Simulation summary

According to TASK, orthorhombic VNiSi (Pnma) (sheared by +0.75% between the [001] and [100] axes) has a density of electronic states g(E) within roughly 0.4 eV on either side of the Fermi level of 0.700 states/eV per atom.
According to PBEsol, cubic InMn₄NiSe₈ (F4̄3m) has a density of electronic states g(E) within roughly 0.4 eV on either side of the Fermi level of 0.680 states/eV per atom, a near-E_F spin polarization of 2.84 %, a VRH shear modulus G of 21.00 GPa, a modulus of elasticity (Hill average) of 55.42 GPa, a C11 of 69.56 GPa and a C12 of 41.95 GPa.
According to r²SCAN+rVV10, monoclinic Ru₂MoAl₇Co (Cm) has a density of electronic states g(E) within roughly 0.4 eV on either side of the Fermi level of 0.317 states/eV per atom, a near-E_F spin polarization of -22.73 % and a largest local spin magnetic moment μ_spin of 1.602 μB.
According to r2SCAN, orthorhombic W₄IrPtNi₂Al₈ (Fmm2) has a density of electronic states g(E) within roughly 0.4 eV on either side of the Fermi level of 0.455 states/eV per atom.
According to PBEsol, rhombohedral MnPtS₂ (R3̄m) (ferromagnetic) has a density of electronic states g(E) within roughly 0.4 eV on either side of the Fermi level of 0.508 states/eV per atom, a near-E_F spin polarization of 16.13 % and a largest local spin magnetic moment μ_spin of 1.860 μB.
According to PBEsol, RhCo2Ni8 (C2/m) (-2.4% biaxial strain in the (010) plane) has a density of electronic states g(E) within roughly 0.4 eV on either side of the Fermi level of 1.340 states/eV per atom, a near-E_F spin polarization of -51.80 %, a largest local spin magnetic moment μ_spin of 1.712 μB and a mean biaxial stress (tension positive) of -8.147 GPa.
At the r2SCAN level, orthorhombic CaPdSn₄ (Cmcm) shows a density of electronic states g(E) within roughly 0.4 eV on either side of the Fermi level of 0.422 states/eV per atom.
According to LDA, tetragonal Mg₄HfZrFe₂Rh₈ (I4/mmm) (remark: doubtful: the average over energy may be far from the value at the Fermi level itself, and can even change the other way) has a density of electronic states g(E) within roughly 0.4 eV on either side of the Fermi level of 0.455 states/eV per atom and a near-E_F spin polarization of -16.80 %.
According to r²SCAN+rVV10, orthorhombic CTe₂ (Ibam) (under 6 GPa pressure) has a density of electronic states g(E) within roughly 0.4 eV on either side of the Fermi level of 0.348 states/eV per atom.
At the PBEsol level, tetragonal ZrIr₂SiGe (I4mm) (with the lattice vectors of ZrNi₂SiGe) shows a density of electronic states g(E) within roughly 0.4 eV on either side of the Fermi level of 0.328 states/eV per atom.
According to r2SCAN, monoclinic Nb₄Mo₂Si₃Ge (Cm) has a density of electronic states g(E) within roughly 0.4 eV on either side of the Fermi level of 0.584 states/eV per atom and a relative energy E_rel (reference: Amm2 ordering) of 1.389 meV/atom.
According to BEEF-vdW, tetragonal Ti₄FeCo₃ (P4/mmm) has a density of electronic states g(E) within roughly 0.4 eV on either side of the Fermi level of 0.943 states/eV per atom, a near-E_F spin polarization of 23.68 % and a largest local spin magnetic moment μ_spin of 0.934 μB.
At the r²SCAN+rVV10 level, trigonal GeW₄Se₁₀ (P3̄m1) (with the lattice vectors of HfW₄Se₁₀) shows a density of electronic states g(E) within roughly 0.4 eV on either side of the Fermi level of 0.411 states/eV per atom.
According to HSEsol, CmPd3 (Pm-3m) has a density of electronic states g(E) within roughly 0.4 eV on either side of the Fermi level of 0.238 states/eV per atom and a largest local spin magnetic moment μ_spin of 6.795 μB.
At the r2SCAN level, Cu3Au-type Ni₃In (NM calculation) shows a density of electronic states g(E) within roughly 0.4 eV on either side of the Fermi level of 1.191 states/eV per atom and a relative energy E_rel (FM-initialized state taken as zero) of 24.22 meV per Ni atom.
According to rev-vdW-DF2, trigonal W₂VS₄Se₂ (P3m1) (ferromagnetic) has a density of electronic states g(E) within roughly 0.4 eV on either side of the Fermi level of 0.217 states/eV per atom, a near-E_F spin polarization of 0.31 % and a largest local spin magnetic moment μ_spin of 0.731 μB.